Calculated properties

orthorhombic CdHg₄SSe₃Te (C222₁, orthorhombic) was studied in r²SCAN+D3(BJ)-ATM (remark: doubtful: it includes the strain energy of another functional's geometry), where its energy of mixing from CdHg4Se4Te and CdHg4S4Te in the I-4m2 structure equals 5.619 meV/atom.